{"formula": "asymmetric 48.2° grain boundary (5 -7 1)/(-1 -1 1) (Σ15) in CsCl-type RuAl", "xc": "r2SCAN + Landauer transport", "remark": "this method missed its lab check on pure metals' clean boundaries; a form of nearly equal energy has another resistance", "area-specific resistance [fΩ m²]": 1.45, "R̄ (incident from (5 7̄ 1) grain) [%]": 66.2, "R̄ (incident from (1̄ 1̄ 1) grain) [%]": 67.0, "Landauer G/A [×10¹⁵ S/m²]": 0.4589}
{"formula": "Al-rich APB in CsCl-structure ScAl, boundary plane (1 0 0), APB vector 1/2[1 1̄ 1]", "xc": "PBEsol + Landauer transport", "remark": "the same calculation in r2SCAN missed its lab check on pure metals' clean boundaries; without spin, though a magnetic state lies lower", "area-specific resistance [fΩ m²]": 2.16, "electron reflection coefficient R (mean) [%]": 44.8, "Landauer G/A [×10¹⁵ S/m²]": 0.2077}
{"formula": "the (311) twin boundary in MnP-type NiSi", "xc": "r2SCAN + Landauer transport", "remark": "this method missed its lab check on pure metals' clean boundaries", "area-specific resistance [fΩ m²]": 1.91, "electron reflection coefficient R (mean) [%]": 54.7, "Landauer G/A [×10¹⁵ S/m²]": 0.2858}
{"formula": "(338) symmetric tilt boundary with tilt axis [11̄0] in C11b WSi₂", "xc": "PBEsol + Landauer transport", "remark": "the same calculation in r2SCAN missed its lab check on pure metals' clean boundaries; a lower structure may exist; sensitive to the cell, as the crystal has few channels", "area-specific resistance [fΩ m²]": 18.8, "electron reflection coefficient R (mean) [%]": 75.4, "Landauer G/A [×10¹⁵ S/m²]": 0.04018}
{"formula": "fcc Ir(111) / Mo-terminated A15 Mo3Al(001) junction", "case": "written bottom/top, 15:4 surface unit cells matched, mismatch strain up to 1.5%, each crystal twisted by 14° from the previous one (close-packed rows)", "xc": "LAK + Landauer transport", "remark": "the same calculation in r2SCAN missed its lab check on sharp joins of pure metals; an idealized interface", "area-specific resistance [fΩ m²]": 1.89, "electron reflection coefficient R (mean), bottom Ir side incidence [%]": 82.2, "R̄ (incident from the upper Mo₃Al) [%]": 42.0, "Landauer G/A [×10¹⁵ S/m²]": 0.3289}
{"formula": "stack of fcc iridium (111) topped by C40-phase VSi₂ (0001)", "case": "lowest layer listed first, 3 and 1 surface cells matched, strain within 2%, close-packed rows parallel", "xc": "PBEsol+SOC + Landauer transport", "remark": "the same calculation in r2SCAN missed its lab check on sharp joins of pure metals; an idealized interface", "area-specific resistance [fΩ m²]": 2.18, "electron reflection coefficient R (mean), bottom Ir side incidence [%]": 85.7, "R̄ (incident from the upper VSi₂) [%]": 32.4, "Landauer G/A [×10¹⁵ S/m²]": 0.2705}
{"formula": "the fcc Cu(111) / 1 atomic plane of bcc W(110) / fcc Cu(111) junction", "case": "listed from the bottom up, matched at 9:7:9 surface cells, strained by up to 1.7%, each crystal's close-packed rows turned from the last one's by 7° then 7°, the two leads aligned", "xc": "r2SCAN + Landauer transport", "remark": "this method missed its lab check on sharp joins of pure metals; an idealized interface", "area-specific resistance [fΩ m²]": 0.764, "electron reflection coefficient R (mean) [%]": 46.0, "Landauer G/A [×10¹⁵ S/m²]": 0.6018}
{"formula": "asymmetric 53° grain boundary (12 -10 -2 3)/(-4 -6 10 13) in hcp Ru", "xc": "LAK + Landauer transport", "remark": "the same calculation in r2SCAN missed its lab check", "area-specific resistance [fΩ m²]": 0.795, "mean backscattering probability for electrons from the (12 -10 -2 3) grain [%]": 52.2, "mean backscattering probability for electrons from the (-4 -6 10 13) grain [%]": 59.4, "Landauer G/A [×10¹⁵ S/m²]": 0.7018}